Computed values

La2 Mg3 Sn4 (Cmce, #64) was studied in r2SCAN meta-GGA, where its spectral width of the hyperbolic regime equals 0.00 eV and its average interband dielectric loss factor ε″ over the 800–2500 nm band equals 30.

Al3 Ca1 Pd2 (P6/mmm, #191) was studied in r2SCAN meta-GGA, where its spectral width of the hyperbolic regime equals 0.00 eV and its average interband dielectric loss factor ε″ over the 800–2500 nm band equals 32.

Pd4 Sr1 Zn6 (P-6m2, #187) was studied in r2SCAN meta-GGA, where its spectral width of the hyperbolic regime equals 0.00 eV and its average interband dielectric loss factor ε″ over the 800–2500 nm band equals 46.

Nb1 V5 W6 (Immm, #71) was studied in r2SCAN meta-GGA, where its spectral width of the hyperbolic regime equals 0.00 eV and its average interband dielectric loss factor ε″ over the 800–2500 nm band equals 29.

Ca1 Ni5 Sb3 (Cmcm, #63) was studied in r2SCAN meta-GGA, where its spectral width of the hyperbolic regime equals 0.00 eV and its average interband dielectric loss factor ε″ over the 800–2500 nm band equals 37.

Zr4AsN3 (P63/mmc) was studied in r2SCAN meta-GGA, where its spectral width of the hyperbolic regime equals 0.00 eV and its average interband dielectric loss factor ε″ over the 800–2500 nm band equals 58.

Within r2SCAN meta-GGA, Cu1 Ga2 Sc2 (P4/mbm, #127) is found to have a spectral width of the hyperbolic regime of 0.00 eV and an average interband dielectric loss factor ε″ over the 800–2500 nm band of 30.

Y2Pd3Ga4Al (P-4m2) was studied in r2SCAN meta-GGA, where its spectral width of the hyperbolic regime equals 0.00 eV and its average interband dielectric loss factor ε″ over the 800–2500 nm band equals 35.

Cu4 La3 Ni2 (C2/m, #12) was studied in r2SCAN meta-GGA, where its spectral width of the hyperbolic regime equals 0.00 eV and its average interband dielectric loss factor ε″ over the 800–2500 nm band equals 36.

Within r2SCAN meta-GGA, Mg4IrCu2 (R-3m) is found to have a spectral width of the hyperbolic regime of 0.00 eV and an average interband dielectric loss factor ε″ over the 800–2500 nm band of 30.

Within r2SCAN+rVV10, Y5SbSe4 (Immm) is found to have a spectral width of the hyperbolic regime of 0.00 eV and an average interband dielectric loss factor ε″ over the 800–2500 nm band of 5.9.

Ca4 In2 Sn5 (P2/m, #10) was studied in r2SCAN meta-GGA, where its spectral width of the hyperbolic regime equals 0.00 eV and its average interband dielectric loss factor ε″ over the 800–2500 nm band equals 51.